First-principles data

The (110) facet of tetragonal TiNbCN [I41md] (4.6 Å thin film) was studied in r2SCAN+SOC (remark: doubtful: it includes the strain energy of another functional's geometry), where its surface energy equals 3.2 J/m².